Q: What does DFT-LDA give for orthorhombic Sn₃Si₆C (Imm2) (at a pressure of 4 GPa)?
A: The D(E) averaged from about 0.2 eV below to about 0.2 eV above E_F is 0.132 states/eV per atom.

Q: What does MS2 give for hexagonal Ti₃CuN (P6₃/mmc) (constrained to the Ti₃AuN lattice)?
A: The D(E) averaged from about 0.2 eV below to about 0.2 eV above E_F is 0.748 states/eV per atom.

Task: estimate the DFT-LDA result for rhombohedral PtSe (R3m) (+3% (0001) biaxial strain).
Answer: D(E) averaged from about 0.2 eV below to about 0.2 eV above E_F 0.507 states/eV per atom

Q: What does HSE12s give for trigonal La₃N₂S (P-3m1)?
A: The D(E) averaged from about 0.2 eV below to about 0.2 eV above E_F is 0.203 states/eV per atom.

Q: What does r2SCAN+rVV10 give for hexagonal TaPdSi (P-62m)?
A: The D(E) averaged from about 0.2 eV below to about 0.2 eV above E_F is 0.759 states/eV per atom.

Task: estimate the v2-sregTM result for hexagonal TiN (P-62m).
Answer: D(E) averaged from about 0.2 eV below to about 0.2 eV above E_F 0.872 states/eV per atom

Task: estimate the DFT (r2SCAN) result for IrLiIn2 (Fm-3m) (on the lattice of IrRhIn2).
Answer: D(E) averaged from about 0.2 eV below to about 0.2 eV above E_F 0.340 states/eV per atom, ⟨v_F⟩ 9.567 10⁵ m/s, polarization-averaged intraband plasma energy 7.184 eV and direction-averaged ρλ 9.579 10⁻¹⁶ Ω m²

Task: estimate the DFT (PBEsol) result for tetragonal CaAg₂Ga₄ (I4/mmm).
Answer: D(E) averaged from about 0.2 eV below to about 0.2 eV above E_F 0.464 states/eV per atom

Task: estimate the r2SCAN+SOC result for WPd3 (I4/mmm).
Answer: D(E) averaged from about 0.2 eV below to about 0.2 eV above E_F 0.610 states/eV per atom and ⟨v_F⟩ 4.003 10⁵ m/s

Task: estimate the DFT (r2SCAN) result for tetragonal Sn₃Ge₂C (I-4m2) (+2% uniaxial strain parallel to [001]).
Answer: D(E) averaged from about 0.2 eV below to about 0.2 eV above E_F 0.115 states/eV per atom, strain energy E_s 2.452 meV/atom and uniaxial stress σ (positive in tension) 1.623 GPa

Q: What does DFT-LDA give for orthorhombic MoNi₃ (Pmmm)?
A: The D(E) averaged from about 0.2 eV below to about 0.2 eV above E_F is 1.060 states/eV per atom and the ⟨v_F⟩ is 2.872 10⁵ m/s.

Task: estimate the optPBE-vdW result for K6Hg3O (C2/m) (at 2 GPa).
Answer: D(E) averaged from about 0.2 eV below to about 0.2 eV above E_F 0.552 states/eV per atom

Task: estimate the DFT (r2SCAN) result for cubic MgLuScIn (F-43m).
Answer: D(E) averaged from about 0.2 eV below to about 0.2 eV above E_F 0.689 states/eV per atom, ⟨v_F⟩ 3.465 10⁵ m/s, polarization-averaged intraband plasma energy 3.271 eV and direction-averaged ρλ 18.09 10⁻¹⁶ Ω m²

Task: estimate the AM05 result for rhombohedral InPbSb₂ (R-3m).
Answer: D(E) averaged from about 0.2 eV below to about 0.2 eV above E_F 0.576 states/eV per atom and ⟨v_F⟩ 9.010 10⁵ m/s

Q: What does DFT-LDA give for tetragonal VW₇ (P4/mmm)?
A: The D(E) averaged from about 0.2 eV below to about 0.2 eV above E_F is 0.397 states/eV per atom.

Task: estimate the optB86b-vdW result for tetragonal PtZn₃ (I4/mmm).
Answer: D(E) averaged from about 0.2 eV below to about 0.2 eV above E_F 0.230 states/eV per atom and ⟨v_F⟩ 9.580 10⁵ m/s